At the DFT (r2SCAN) level, an isolated 0.39 nm thick (111) slab of tantalum carbide (space group Fm-3m) (3 atomic layers, both faces Ta-terminated) shows an optimized spacing between layers 1 and 2, counted from the top surface of 1.186 Å and an optimized spacing between layers 2 and 3, counted from the top surface of 1.186 Å.

At the DFT (r2SCAN) level, an isolated 2.84 nm thick (111) slab of Al2Sc (space group Fd-3m) (25 atomic layers, both faces Al-terminated and cut 1.64 Å above the next Sc layer) shows an optimized spacing between layers 1 and 2, counted from the top surface of 1.460 Å, an optimized spacing between layers 2 and 3, counted from the top surface of 0.680 Å and an optimized spacing between layers 3 and 4, counted from the top surface of 0.607 Å.

At the DFT (r2SCAN) level, a free-standing 1.2 nm thick (10-10) film of TaSi2 (space group P6222) (17 atomic layers, both faces Si-terminated and cut 0.66 Å above the next Si layer) shows an optimized spacing between layers 1 and 2, counted from the top surface of 0.539 Å, an optimized spacing between layers 2 and 3, counted from the top surface of 0.661 Å and an optimized spacing between layers 3 and 4, counted from the top surface of 0.675 Å.

According to DFT (r2SCAN), an isolated 1.19 nm thick (111) slab of gold (space group Fm-3m) (5 atomic layers, with 6.8 Cl atoms/nm² adsorbed in an ordered layer on the top face) has an optimized spacing between layers 1 and 2, counted from the top surface of 2.360 Å, an optimized spacing between layers 2 and 3, counted from the top surface of 2.381 Å and an optimized spacing between layers 3 and 4, counted from the top surface of 2.371 Å.